Computed values

bcc Mo asymmetric Σ27 35.4° (1 -4 1)/(-11 -4 5) grain boundary with interstitial C, site ranked 2 of 67 from the most stable by a learned potential, 0.79 solute atoms per nm²; r2SCAN (remark: not checked against measurements; the solute changed the boundary's structure); segregation energy from its most stable site in bulk Mo (negative if bound): -2.56 eV